Computed values

We ran rev-vdW-DF2 on the reaction Mo(Cp)* + O* → Mo* + cyclo[CH(O)CHCHCHCH]* on Mo(321) (remark: this method missed its lab check; only an estimate, as no saddle converged) and found that its activation energy relative to the separately adsorbed reactants is 2.42 eV.
We ran rev-vdW-DF2 on the reaction H2* + Cl* → HCl* + H* on Al-terminated θ-CuAl2(001) (remark: this method missed its lab check) and found that its activation energy relative to the separately adsorbed reactants is 1.44 eV.
We ran optB88-vdW//rev-vdW-DF2 on the reaction Rh(hfac)(CO)2* + O* → Rh(CF3C(O)CC(CF3)O)(CO)2* + OH* on Rh(211) (hfac: hexafluoroacetylacetonate) (remark: the same calculation in rev-vdW-DF2 missed its lab check) and found that its activation energy relative to the separately adsorbed reactants is 2.15 eV.
When the surface reaction CH3CH* + O* ⟶ CH3C* + OH* on the Ru(0001) slab is calculated with r2SCAN+rVV10//rev-vdW-DF2 (remark: the same calculation in rev-vdW-DF2 missed its lab check), the activation energy relative to the separately adsorbed reactants is 1.78 eV.
When the surface reaction CH3CN* + O* ⟶ CH2CN* + OH* on the Ni(111) slab is calculated with RPBE//rev-vdW-DF2, the activation energy relative to the separately adsorbed reactants is 1.34 eV.
When the reaction of adsorbed Al(N(CH3)2) with adsorbed H to form adsorbed Al and adsorbed HN(CH3)2 on the Al/Ir-terminated IrAl(110) surface is calculated with r2SCAN+rVV10//rev-vdW-DF2 (remark: the same calculation in rev-vdW-DF2 missed its lab check; the saddle has no imaginary mode on a rigid slab; the saddle is only one stage's, and another may be higher; DFT didn't follow the whole path), the activation energy relative to the separately adsorbed reactants is 1.45 eV.
We ran rev-vdW-DF2 on the surface reaction Pt(CH3)2* + H* ⟶ Pt(CH3)* + CH4* on the Pt(111) slab (remark: this method missed its lab check) and found that its activation energy relative to the separately adsorbed reactants is 0.84 eV.
We ran r2SCAN+rVV10//rev-vdW-DF2 on the reaction Ta(N(CH3)2)3N* + H* → Ta(N(CH3)2)2N* + HN(CH3)2* on N-terminated ε-TaN(10-11) (remark: the same calculation in rev-vdW-DF2 missed its lab check; a lower path, on which other bonds change too, may exist) and found that its activation energy relative to the separately adsorbed reactants is 2.34 eV.
We ran RPBE//rev-vdW-DF2 on the reaction H2O* + Cl* → HCl* + OH* on Al-terminated Al3Ta(110) (remark: a lower minimum lies just before the saddle) and found that its activation energy relative to the separately adsorbed reactants is 0.57 eV.
We ran r2SCAN+rVV10//rev-vdW-DF2 on the reaction Si3H8* + Br* → SiH3SiH2SiH2* + HBr* on Si-terminated ZrSi2(021) (axes c < a < b) (remark: the same calculation in rev-vdW-DF2 missed its lab check; a pose with a barely broken bond is lower) and found that its activation energy relative to the separately adsorbed reactants is 1.93 eV.
When the surface reaction H2O* + I* ⟶ HI* + OH* on the W(110) slab is calculated with optB88-vdW//rev-vdW-DF2 (remark: the same calculation in rev-vdW-DF2 missed its lab check), the activation energy relative to the separately adsorbed reactants is 1.17 eV.
We ran RPBE//rev-vdW-DF2 on the Langmuir–Hinshelwood step cyclo[CCHCH(O)CHCHCH](a) + O(a) → cyclo[CCCH(O)CHCHCH](a) + OH(a) over Ir(211) and found that its activation energy relative to the separately adsorbed reactants is 1.74 eV.
When the surface reaction CHCHCHCHCH* + O* ⟶ CHCHCHCCH* + OH* on the Cu(111) slab is calculated with optB88-vdW//rev-vdW-DF2 (remark: the same calculation in rev-vdW-DF2 missed its lab check), the activation energy relative to the separately adsorbed reactants is 1.25 eV.
We ran rev-vdW-DF2 on the reaction SiH4* + Br* → SiH3* + HBr* on Si-terminated C54-TiSi2(111) (remark: this method missed its lab check; a pose with a barely broken bond is lower) and found that its activation energy relative to the separately adsorbed reactants is 0.93 eV.
We ran r2SCAN+rVV10//rev-vdW-DF2 on AlH(CH3)2Cl* + RuCl3* → Al(CH3)2Cl* + RuHCl3* on RuAl(100) (Al termination) (remark: the same calculation in rev-vdW-DF2 missed its lab check; a bond is so stretched that an adsorbate may be little more than its pieces; the barrier may be far too high, as the path may not begin at the reactant's lowest pose) and found that its activation energy relative to the separately adsorbed reactants is 0.61 eV.
We ran rev-vdW-DF2 on *NH2 + *O → *NH + *OH on the mixed Al/Sc-terminated Al3Sc(111) surface (remark: this method missed its lab check) and found that its activation energy relative to the separately adsorbed reactants is 1.03 eV.
We ran rev-vdW-DF2 on the reaction MoH2* + H* → MoH* + H2* on Si-terminated Mo3Si(110) (remark: this method missed its lab check) and found that its activation energy relative to the separately adsorbed reactants is 0.21 eV.
When the reaction 2 NH2* → NH3* + NH* on N/Ti-terminated TiN(100) is calculated with optB88-vdW//rev-vdW-DF2 (remark: the same calculation in rev-vdW-DF2 missed its lab check; the top lies below the separated reactants or products), the activation energy relative to the separately adsorbed reactants is 0.40 eV.
We ran RPBE//rev-vdW-DF2 on the surface reaction HCl(ads) + O(ads) → OH(ads) + Cl(ads) on Ni-terminated δ-Ni2Si(100) (lattice parameters b < a < c) and found that its activation energy relative to the separately adsorbed reactants is 0.12 eV.
When AlI3* + CoCl2* → AlClI3* + CoCl* on CoAl(110) (Al/Co termination) is calculated with rev-vdW-DF2 (remark: this method missed its lab check; an adsorbate has partly split; close to its periodic image, so may depend on the cell's size; only an estimate, as no saddle converged), the activation energy relative to the separately adsorbed reactants is 0.57 eV.
When the Langmuir–Hinshelwood step SiI* + H* → HI* + Si* on Si-terminated tetragonal WSi2(112) is calculated with rev-vdW-DF2 (remark: this method missed its lab check; only an estimate, as no saddle converged), the activation energy relative to the separately adsorbed reactants is 1.41 eV.
We ran RPBE//rev-vdW-DF2 on Si3H8* + F* → SiH3SiH2SiH2* + HF* on Si-terminated RhSi(011) (MnP-type, b < a < c) (remark: only an estimate, as no saddle converged) and found that its activation energy relative to the separately adsorbed reactants is 1.50 eV.
We ran rev-vdW-DF2 on the surface reaction MoF2(ads) + H(ads) → MoF(ads) + HF(ads) on Mo/N-terminated β-Mo2N(001) (remark: this method missed its lab check) and found that its activation energy relative to the separately adsorbed reactants is 1.86 eV.
We ran r2SCAN+rVV10//rev-vdW-DF2 on the reaction Al(N(CH3)2)2* + RhF6* → Al(N(CH3)2)2F* + RhF5* on Al/Rh-terminated RhAl(110) (remark: the same calculation in rev-vdW-DF2 missed its lab check; the path may rise further; a lower minimum lies just before the saddle; only an estimate, as no saddle converged; further bonds break past the saddle; the top lies below the separated reactants or products) and found that its activation energy relative to the separately adsorbed reactants is -0.49 eV.